Computed values

## Pb₂V₂O₅(SeO₃)₂ (space group P1̄), on the r2SCAN structure
G0W0 and the Bethe-Salpeter equation, for the lowest exciton, which may be dark or indirect results
calculated optical gap: 3.12 eV
expt.: Pb2V2O5(SeO3)2 (triclinic): band gap 2.39 eV

## Li₂GeF₆ (space group P4₂/mnm), germanium self-interstitial, in the growth that favours it most
r²SCAN with HSE06 band edges results
remark: further charges may be stable
formation energy with Fermi level at valence band top (charge +1): -0.50 eV

## calcium copper zinc phosphide (Ca₄Cu₃Zn₂P₅) (space group P6₃/mmc), CB electrons
r²SCAN + SOC results
remark: The undoped crystal's own electrons and holes change the coefficient by 10 μV/K or more up to 10¹⁹ per cm³ at 300 K, up to 10²⁰ at 600 K and up to 10²⁰ at 900 K, and the second set's often at heavier doping and lower temperature too. Those values, of which some even have their sign reversed, hang on the gap, and on giving electrons and holes the same relaxation time. r2SCAN usually makes a gap too narrow. HSE06 gives these bands a gap of 0.59 eV
highest power factor over relaxation time (with a coefficient of at least 100 microvolt per K, 300 K): 11 ×10¹⁰ W/(m K² s)

## intermetallic Pd₆Pt₂Sn (space group C2/m)
DFT (r2SCAN) results
field gradient Vzz (Pt): -4.39 ×10²¹ V/m²
field gradient's asymmetry (Pt): 0.17

## strontium ruthenium germanide (SrRu₂Ge₂) (space group I4/mmm), neutral germanium vacancy, Ge-rich
DFT (r2SCAN) results
formation energy: 4.1 eV

## stannite Cu₂CdSnSe₄ (space group I4̄2m), on the HSE06 structure
G₀W₀@HSE06 results
calculated band gap: 0.9 eV
expt.: band gap 0.94 eV (stannite, 300 K, direct, average or recommended value)

## PdAuAl (space group Cmcm)
DFT (r2SCAN) results
field gradient Vzz (Au): -5.08 ×10²¹ V/m²
field gradient's asymmetry (Au): 0.22

## Ce₄TiO₄S₄ (space group C2/m)
DFT (r2SCAN) results
mean Bader basin volume (Ce): 18.4 Å³
mean Bader basin volume (Ti): 8.8 Å³
mean Bader basin volume (O): 12.0 Å³
mean Bader basin volume (S): 31.2 Å³

## potassium mercury nickel bromide (K₂Hg₂NiBr₈) (space group C2/m)
r²SCAN+U+rVV10 results
largest spin moment within a sphere: 1.64 μB

## CaIr3Sn7 (space group R-3c)
DFT (r2SCAN) results
field gradient Vzz (Ir): -8.34 ×10²¹ V/m²
field gradient's asymmetry (Ir): 0.74

## hafnium titanium oxide (Hf₃TiO₈) (space group P1̄), gadolinium-for-hafnium substitution, site 2i at 0.22 0.29 0.48, in the growth that favours it most
r²SCAN with HSE06 band edges results
formation energy with Fermi level at valence band top (charge -1): 3.17 eV

## intermetallic Sc₄NiPt₂ (space group R3̄m)
DFT (r2SCAN) results
field gradient Vzz (Pt): 1.26 ×10²¹ V/m²
field gradient's asymmetry (Pt): 0.00